Ta₂V₂C₃ (P1̄) / PBEsol / density of states within about 0.4 eV of the Fermi level 0.486 states/eV per atom
InSn (P6̄m2) / HSE06 (remark: doubtful) / density of states within about 0.4 eV of the Fermi level 0.441 states/eV per atom
Zr₄SnC₂Sb (P6̄m2), neutral Zr vacancy defect (site 1 of 2), 32-atom simulation cell / PBEsol / density of states within about 0.4 eV of the Fermi level 0.387 states/eV per atom
Zr₆RuBi₂ (P31m), Ta-for-Zr substitution (13-fold site), on 1 of 18 sublattice sites / r2SCAN+SOC / density of states within about 0.4 eV of the Fermi level 0.825 states/eV per atom
Mg14GaSn (Amm2), neutral Mg vacancy (site 7 of 7), 32-atom cell / HSEsol / density of states within about 0.4 eV of the Fermi level 0.332 states/eV per atom
MoFePt₁₄ (P4/mmm), neutral Mo antisite on the Pt site (site 3 of 5), 32-atom simulation cell / r2SCAN+rVV10 / density of states within about 0.4 eV of the Fermi level 0.898 states/eV per atom / spin polarisation near the Fermi level -0.75 % / largest spin moment on one atom 3.606 μB
Y₅Zr₃N₈ (R3̄m), neutral Y vacancy defect (site 2 of 3), 32-atom simulation cell / PBEsol / density of states within about 0.4 eV of the Fermi level 0.132 states/eV per atom
L12 Au₃Cu, Ta-for-Au substitution, on 1 of 24 sublattice sites / LDA / density of states within about 0.4 eV of the Fermi level 0.391 states/eV per atom